First-principles data

Crystal & Space group & Case & Theory & Result \\
\hline
NaScS2 & R-3m & (10-14) surface & r2SCAN meta-GGA & specific surface energy 0.48 J/m^2 \\
B$_{14}$ClMg$_{6}$O$_{29}$P & F23, no. 196 & - & a learned potential, on slabs that it relaxed and DFT didn't & average surface energy of the equilibrium crystal shape from slabs relaxed with a machine-learned potential rather than DFT 1.12 J/m^2; surface area share of the dominant form in the equilibrium morphology (slabs relaxed by ML potential, not DFT) 100 %; equilibrium crystal shape (ECS) flatness (slabs relaxed by ML potential, not DFT) 1; elongation of the Wulff construction from slabs optimized with a machine learning interatomic potential but not with DFT 1; Wulff shape sphericity (MLIP-relaxed slabs, no DFT relaxation) 0.90 \\